Calculated properties

beta-chromium(III) phosphate (space group Cmcm, no. 63), double counting: following, kelvin: 600 by PBEsol+DMFT at 600 K → magnetic-ion share of the DMFT DOS at the gap edge where that share is smaller (0 if gapless or if a wide band sets the gap) 78 %
NaMn7O12 (space group Im-3, no. 204) by PBEsol+DMFT at 600 K → magnetic-ion share of the DMFT DOS at the gap edge where that share is smaller (0 if gapless or if a wide band sets the gap) 0.0 %, DMFT average long-lived local moment per Mn atom 3.6 Bohr magnetons
titanium(III) oxyfluoride (TiOF) (space group Pmn21, no. 31), double counting: following, kelvin: 600 by PBEsol+DMFT at 600 K → magnetic-ion share of the DMFT DOS at the gap edge where that share is smaller (0 if gapless or if a wide band sets the gap) 93 %
KNi2TeSe (space group I4mm, no. 107), double counting: fixed, kelvin: 300 by PBEsol+DMFT at 300 K with a fixed double counting → magnetic-ion share of the DMFT DOS at the gap edge where that share is smaller (0 if gapless or if a wide band sets the gap) 0.0 %
ThMgCo4 (space group F-43m, no. 216), double counting: fixed, kelvin: 600 by PBEsol+DMFT at 600 K with a fixed double counting → magnetic-ion share of the DMFT DOS at the gap edge where that share is smaller (0 if gapless or if a wide band sets the gap) 0.0 %
manganese chloride (MnCl2) (space group I-42d, no. 122), double counting: following, kelvin: 600 by PBEsol+DMFT at 600 K → magnetic-ion share of the DMFT DOS at the gap edge where that share is smaller (0 if gapless or if a wide band sets the gap) 0.0 %, DMFT average long-lived local moment per Mn atom 4.9 Bohr magnetons
MnTi2O4 spinel, double counting: following, kelvin: 600 by PBEsol+DMFT at 600 K → magnetic-ion share of the DMFT DOS at the gap edge where that share is smaller (0 if gapless or if a wide band sets the gap) 0.0 %
Ba2La2Mn4O11 (space group Cmmm, no. 65) by PBEsol+DMFT at 600 K → magnetic-ion share of the DMFT DOS at the gap edge where that share is smaller (0 if gapless or if a wide band sets the gap) 67 %, DMFT average long-lived local moment per Mn atom 3.9 Bohr magnetons